Computed values

| Crystal | Case | Functional | Remark | Log10 of the uptake rate on W(110) over that on Si3N4 (150 °C) | Log10 of the uptake rate on W(110) over that on Si3N4 (250 °C) | Log10 of the uptake rate on W(110) over that on Si3N4 (350 °C) |
|---|---|---|---|---|---|---|
| W(110) (bare) against a-Si₃N₄ terminated by NH₂ at 4.3 per nm² and NH at 4.3 per nm² | initial uptake of bis(ethylbenzene)molybdenum after the inhibitor bis(dimethylamino)dimethylsilane (100 Pa; a full layer wherever it stays), p_precursor = 10 Pa | transition-state theory on optB88-vdW//r²SCAN+rVV10 (no better than guessing on published processes) | r2SCAN+rVV10 missed its lab check on sticking probabilities; first steps on ideal surfaces, not a film's selectivity; one patch of a glass that a learned potential made; the slab has a lower form; this approach missed its lab check on selectivity; uptake on Si3N4 is rough; uptake on W(110) is rough | 5.2 | 4.2 | 3.5 |